With revPBE, we obtain for indium fluoride (InF3) (space group R-3c, #167) a computed lowest direct bandgap of 3.675 eV. Measurements on it find a band gap of 8.2 eV.
Calculations on yttrium indium aluminum nitride (YInAlN3) (space group P3m1, #156) with r²SCAN yield a computed lowest direct bandgap of 2.463 eV.
Calculations on SnSi5C6 (space group R3) (+1.6% biaxial strain in the (0001) plane, other dimensions held) with PBE+D3(BJ) yield a computed lowest direct bandgap of 3.042 eV.
With GGA-PBEsol, we obtain for gallium scandium nitride (GaSc4N5) (space group I4/m, #87) a computed lowest direct bandgap of 1.326 eV.
Calculations on copper oxide (Cu2O) (space group Pn-3m, #224) with r2SCAN+rVV10 yield a computed lowest direct bandgap of 0.811 eV. In experiments on Cu2O (Pn-3m), the band gap is 2.17 eV (0 K).
With HSE, we obtain for GeSb2S4 (space group R3m, #160) (1.5 GPa) (remark: doubtful: the step to a band edge, which was taken from another method's bands, may not hold here) a computed lowest direct bandgap of 0.192 eV.
With r2SCAN+rVV10, we obtain for scandium indium yttrium nitride (Sc2InY2N5) (space group Immm, #71) a computed lowest direct bandgap of 1.120 eV.
Calculations on yttrium scandium indium nitride (Y2ScInN4) (space group Cm, #8) with HSE yield a computed lowest direct bandgap of 2.349 eV.